Simulation summary

* Ga2 O7 Si2 (#14): DFT-r2SCAN cell volume per atom 11 Å³/atom
* Hf2 Lu2 O7 (#12): Boltzmann equation in the hybrid HSE06 off-diagonal share of the lattice thermal conductivity at room temperature in an HSE06 BTE calculation 5.68 %, κL anisotropy (max/min) at room temperature from the HSE06 phonon BTE 1.08, smallest eigenvalue of κ_lat (HSE06, phonon BTE, T = 300 K) 5.30 W/mK, phonon ⟨Γ/ω⟩ at room temperature (HSE06, BTE) 3.09 %, average κL at room temperature (HSE06, BTE) 5.47 W/mK, directionally averaged HSE06 κL at room temperature with 20 nm grains 2.42 W/mK